According to SevenNet-l3i5 (machine-learned potential), TiBiFeRuO6 (R3) has a C44 of 22.57 GPa, a max. Γ phonon freq. (computed cell) of 549.9 cm-1, an E_mix (ref. TiBiRu2O6 and TiBiFe2O6, both R3) of -5.338 meV atom⁻¹, a Poisson's ratio (Hill) of 0.399, a vL (polycrystal) of 5.014 km s⁻¹ and a speed of sound (shear waves, polycrystal) of 2.052 km s⁻¹.

According to PET-OMat-S (machine-learned potential), HfMoN2 (P-6) has an enthalpy of formation of -1.05 eV per atom.

At the PBE level, the point defect Al_Zn in ZnO (zinc oxide) (F-43m) (1-in-16 replacement) (remark: doubtful) shows a substitution energy of -3.09 eV.

According to PBEsol, Co (cobalt) (Fm-3m) has a lattice parameter along the a axis of 3.475 angstrom, a density of 9.325 g cm⁻³, a mean distance to the closest neighbouring atom of 2.458 angstrom and a shortest nearest-neighbor distance of 2.458 angstrom. As measured, Co (Fm-3m) has a = 3.54 Å (fcc, 298 K) and a density of 8.8 g/cm³ (fcc, 298 K).